DFT results

Calculations on the gas-phase abstraction MoH2(EtCp)2 + OH → MoH2(cyclo[C(CHCH3)CHCHCHCH])(EtCp) + H2O with transition-state theory with Eckart tunneling on ωB97M-V//ωB97X-D3(BJ) (remark: not checked against measurements; overstated, as the saddle lies below the reactants) yield a log10 of the per-collision reaction probability at 100 °C in the high-pressure limit of -0.1, a log10 of the per-collision reaction probability at 200 °C in the high-pressure limit of -0.4, a log10 of the per-collision reaction probability at 300 °C in the high-pressure limit of -0.9 and a log10 of the per-collision reaction probability at 400 °C in the high-pressure limit of -1.3.
Calculations on the gas-phase protolysis Rh(EtCp)(chd) + N2H4 → Rh(NH2NH)(chd) + EtCpH (EtCpH: 1-ethylcyclopentadiene, chd: 1,3-cyclohexadiene) with transition-state theory with Eckart tunneling on ωB97M-V//ωB97X-D3(BJ) (remark: this method missed its lab check on rates) yield a log10 of the per-collision reaction probability at 100 °C in the high-pressure limit of -28.1, a log10 of the per-collision reaction probability at 200 °C in the high-pressure limit of -23.2, a log10 of the per-collision reaction probability at 300 °C in the high-pressure limit of -20.1 and a log10 of the per-collision reaction probability at 400 °C in the high-pressure limit of -17.9.
With transition-state theory with Eckart tunneling on ωB97M-V//ωB97X-D3(BJ), we obtain for the gas-phase protolysis Ta(N(CH3)2)5 + CH3CH(CH3)OH → Ta(CH3CH(CH3)O)(N(CH3)2)4 + HN(CH3)2 (remark: this method missed its lab check on rates; overstated, as the saddle lies below the reactants) a log10 of the per-collision reaction probability at 100 °C in the high-pressure limit of -4.0, a log10 of the per-collision reaction probability at 200 °C in the high-pressure limit of -4.8, a log10 of the per-collision reaction probability at 300 °C in the high-pressure limit of -5.3 and a log10 of the per-collision reaction probability at 400 °C in the high-pressure limit of -5.6.
Calculations on the reaction of Mo(CH2CHCH2)4 with N2H4 to form Mo(CH2CHCH2)3(NH2NH) and CH3CHCH2 in the gas phase with transition-state theory with Eckart tunneling on ωB97M-V//ωB97X-D3(BJ) (remark: this method missed its lab check on rates) yield a log10 of the per-collision reaction probability at 100 °C in the high-pressure limit of -18.8, a log10 of the per-collision reaction probability at 200 °C in the high-pressure limit of -16.0, a log10 of the per-collision reaction probability at 300 °C in the high-pressure limit of -14.1 and a log10 of the per-collision reaction probability at 400 °C in the high-pressure limit of -12.7.
With transition-state theory with Eckart tunneling on ωB97M-V//ωB97X-D3(BJ), we obtain for the gas-phase protolysis ScCp3 + N2H4 → Sc(NH2NH)Cp2 + CpH (remark: this method missed its lab check on rates) a log10 of the per-collision reaction probability at 100 °C in the high-pressure limit of -6.1, a log10 of the per-collision reaction probability at 200 °C in the high-pressure limit of -6.0, a log10 of the per-collision reaction probability at 300 °C in the high-pressure limit of -6.0 and a log10 of the per-collision reaction probability at 400 °C in the high-pressure limit of -5.9.
With transition-state theory with Eckart tunneling on ωB97M-V//ωB97X-D3(BJ), we obtain for the gas-phase ligand exchange Cu(acac)2 + SiH(CH3)3 → CuH(acac) + Si(CH3)3(OC(CH3)(CHC(CH3)(O))) (acac: acetylacetonate) (remark: not checked against measurements) a log10 of the per-collision reaction probability at 100 °C in the high-pressure limit of -18.3, a log10 of the per-collision reaction probability at 200 °C in the high-pressure limit of -15.8, a log10 of the per-collision reaction probability at 300 °C in the high-pressure limit of -14.1 and a log10 of the per-collision reaction probability at 400 °C in the high-pressure limit of -12.8.
With transition-state theory with Eckart tunneling on ωB97M-V//ωB97X-D3(BJ), we obtain for the gas-phase abstraction reaction of SiH2I2 with SiCl3 to give SiH2I and SiCl3I a log10 of the per-collision reaction probability at 100 °C in the high-pressure limit of -7.1, a log10 of the per-collision reaction probability at 200 °C in the high-pressure limit of -6.6, a log10 of the per-collision reaction probability at 300 °C in the high-pressure limit of -6.3 and a log10 of the per-collision reaction probability at 400 °C in the high-pressure limit of -6.1.
With transition-state theory with Eckart tunneling on ωB97M-V//ωB97X-D3(BJ), we obtain for the reaction of TaBr2I3 with HI to form TaBrI4 and HBr in the gas phase (remark: this method missed its lab check on rates) a log10 of the per-collision reaction probability at 100 °C in the high-pressure limit of -9.2, a log10 of the per-collision reaction probability at 200 °C in the high-pressure limit of -8.1, a log10 of the per-collision reaction probability at 300 °C in the high-pressure limit of -7.4 and a log10 of the per-collision reaction probability at 400 °C in the high-pressure limit of -6.9.
Calculations on the protolysis of Rh(EtCp)(CO)2 with CH3OH in the gas phase, yielding Rh(CH3O)(CO)2 + EtCpH (EtCpH: 1-ethylcyclopentadiene) with transition-state theory with Eckart tunneling on ωB97M-V//ωB97X-D3(BJ) (remark: this method missed its lab check on rates) yield a log10 of the per-collision reaction probability at 100 °C in the high-pressure limit of -23.9, a log10 of the per-collision reaction probability at 200 °C in the high-pressure limit of -18.6, a log10 of the per-collision reaction probability at 300 °C in the high-pressure limit of -15.4 and a log10 of the per-collision reaction probability at 400 °C in the high-pressure limit of -13.8.
Calculations on the gas-phase ligand exchange Mo((CH3)3CN)2Cl2 + AlH3 → MoH((CH3)3CN)2Cl + AlH2Cl with transition-state theory with Eckart tunneling on ωB97M-V//ωB97X-D3(BJ) (remark: not checked against measurements; in ωB97M-V at 300 °C it's limited by collisions, so only an upper bound; overstated, as the saddle lies below the reactants; the pair may be trapped as a complex) yield a log10 of the per-collision reaction probability at 100 °C in the high-pressure limit of 0.0, a log10 of the per-collision reaction probability at 200 °C in the high-pressure limit of 0.0, a log10 of the per-collision reaction probability at 300 °C in the high-pressure limit of 0.0 and a log10 of the per-collision reaction probability at 400 °C in the high-pressure limit of 0.0.
Calculations on the gas-phase abstraction Ir(Me-amd)(CO)2 + O → Ir(CH3NC(CH3)NCH2)(CO)2 + OH (Me-amd: N,N'-dimethylacetamidinate) with transition-state theory with Eckart tunneling on ωB97M-V//ωB97X-D3(BJ) (remark: not checked against measurements; in ωB97M-V at 300 °C it's limited by collisions, so only an upper bound; overstated, as the saddle lies below the reactants; the pair may be trapped as a complex) yield a log10 of the per-collision reaction probability at 100 °C in the high-pressure limit of 0.0, a log10 of the per-collision reaction probability at 200 °C in the high-pressure limit of 0.0, a log10 of the per-collision reaction probability at 300 °C in the high-pressure limit of -0.1 and a log10 of the per-collision reaction probability at 400 °C in the high-pressure limit of -0.4.
Calculations on the vapor-phase conversion of PtCl2(CO)2 and N2O to PtOCl2(CO)2 and N2 via oxygen transfer with transition-state theory with Eckart tunneling on ωB97M-V//ωB97X-D3(BJ) (remark: this method missed its lab check on rates; a lower saddle may exist; needs a change of spin, so may be far slower; a path in another spin may be far faster; strong spin-orbit coupling is left out; a far lower saddle may exist) yield a triplet-channel log_10(reaction probability per collision) at 100 °C and p → ∞ of -47.1, a triplet-channel log_10(reaction probability per collision) at 200 °C and p → ∞ of -37.8, a triplet-channel log_10(reaction probability per collision) at 300 °C and p → ∞ of -31.7 and a triplet-channel log_10(reaction probability per collision) at 400 °C and p → ∞ of -27.4.
Calculations on the reaction of RuH(O)F3 with H2 to form RuH2(O)F2 and HF in the gas phase with transition-state theory with Eckart tunneling on ωB97M-V//ωB97X-D3(BJ) (remark: this method missed its lab check on rates; a species has a lower, rearranged form) yield a log10 of the per-collision reaction probability at 100 °C in the high-pressure limit of -18.4, a log10 of the per-collision reaction probability at 200 °C in the high-pressure limit of -15.2, a log10 of the per-collision reaction probability at 300 °C in the high-pressure limit of -13.2 and a log10 of the per-collision reaction probability at 400 °C in the high-pressure limit of -11.7.
With transition-state theory with Eckart tunneling on ωB97M-V//ωB97X-D3(BJ), we obtain for the gas-phase ligand exchange Cu(hfac)(cod) + BH3 → CuH(cod) + BH2OC(CF3)(CHC(CF3)(O)) (cod: 1,5-cyclooctadiene, hfac: hexafluoroacetylacetonate) (remark: not checked against measurements) a log10 of the per-collision reaction probability at 100 °C in the high-pressure limit of -14.7, a log10 of the per-collision reaction probability at 200 °C in the high-pressure limit of -12.5, a log10 of the per-collision reaction probability at 300 °C in the high-pressure limit of -11.1 and a log10 of the per-collision reaction probability at 400 °C in the high-pressure limit of -10.1.
Calculations on the exchange reaction MoH2Cl2(g) + BH3(g) → MoH3Cl(g) + BH2Cl(g) with transition-state theory with Eckart tunneling on ωB97M-V//ωB97X-D3(BJ) (remark: not checked against measurements; in ωB97M-V at 300 °C it's limited by the products' separation, so only an upper bound; overstated, as the saddle lies below the reactants; the pair may be trapped as a complex) yield a log10 of the per-collision reaction probability at 100 °C in the high-pressure limit of -6.9, a log10 of the per-collision reaction probability at 200 °C in the high-pressure limit of -5.4, a log10 of the per-collision reaction probability at 300 °C in the high-pressure limit of -4.4 and a log10 of the per-collision reaction probability at 400 °C in the high-pressure limit of -3.8.
Calculations on the gas-phase reaction MoH2Cp2 + Si(OCH3)(OSiH3)3 → MoH(OSi(OSiH3)3)Cp2 + CH4 (second reactant: a molecular model of a methoxy group; surface modeled: silica) with transition-state theory with Eckart tunneling on ωB97M-V//ωB97X-D3(BJ) (remark: not checked against measurements) yield a log10 of the per-collision reaction probability at 100 °C in the high-pressure limit of -45.8, a log10 of the per-collision reaction probability at 200 °C in the high-pressure limit of -37.8, a log10 of the per-collision reaction probability at 300 °C in the high-pressure limit of -32.5 and a log10 of the per-collision reaction probability at 400 °C in the high-pressure limit of -28.7.